columbite-type CdNb2O6: theory against experiment

Density. Calculations give 5.9 g/cm³ with r2SCAN+rVV10, 5.84 g/cm³ with r²SCAN and 5.98 g/cm³ with HSE. Measurements give 5.93 g/cm³ (single crystal, 290 K).